When InZr<sub>2</sub>SiN<sub>5</sub> in P6<sub>3</sub>/mmc is calculated with DFT-r2SCAN, the ΔE<sub>f</sub> is -1.0 eV atom⁻¹.

We ran DFT-r2SCAN on Ba<sub>3</sub>NiO<sub>5</sub> in I4/mcm and found that its atomic volume is 17 Å³ per atom.

We ran DFT-r2SCAN on Sc2GaN3 in P63mc and found that its ΔE<sub>f</sub> is -1.5 eV atom⁻¹.

We ran DFT-r2SCAN on ScGaO<sub>2</sub> in R3m and found that its magnetization M is 0.0 μB per atom.

We ran DFT-r2SCAN on RhPd2 in R-3m and found that its atomic volume is 15 Å³ per atom.

When BaAlSn<sub>3</sub> in P-3 is calculated with DFT-r2SCAN, the density is 5.25 g/cc, the formation energy with respect to competing phases is 86 meV per atom, the cohesive energy E<sub>c</sub> is 3.41 eV atom⁻¹ and the D(E<sub>F</sub>) is 0.18 per eV per atom.

We ran DFT-r2SCAN on ThMnSiN in P4/nmm and found that its density is 7.61 g/cc, its formation energy with respect to competing phases is 58 meV per atom, its cohesive energy E<sub>c</sub> is 5.70 eV atom⁻¹ and its D(E<sub>F</sub>) is 0.21 per eV per atom.

When LaCo<sub>2</sub>AlO<sub>5</sub> in Cmcm is calculated with r2SCAN+U, the atomic volume is 11 Å³ per atom.

We ran DFT-r2SCAN on Fe<sub>3</sub>Ga<sub>2</sub> in R-3m and found that its magnetization M is 1.3 μB per atom.

When SrLaAlTiO<sub>6</sub> in F-43m is calculated with B3LYP, the ΔE<sub>f</sub> is -3.5 eV atom⁻¹.

When Sr<sub>2</sub>YAlO<sub>5</sub> in P2<sub>1</sub>/c is calculated with DFT-r2SCAN, the ΔE<sub>f</sub> is -3.4 eV atom⁻¹.

When ZnSi<sub>3</sub>P<sub>2</sub> in I-4 is calculated with LAK, the atomic volume is 20 Å³ per atom.

When RbPaN<sub>2</sub> in R-3m is calculated with DFT-HSE06, the calculated smallest direct gap is 3.31 eV.

When LaCoSn in P6<sub>3</sub>/mmc is calculated with DFT-r2SCAN, the bulk modulus B is 63 GPa.

When SrBeGe in P6<sub>3</sub>/mmc is calculated with DFT-r2SCAN, the shear modulus G is 49 GPa and the Young modulus is 114 GPa.

When CaMgFeTe3 in Cc is calculated with DFT-r2SCAN, the atomic volume is 35 Å³ per atom.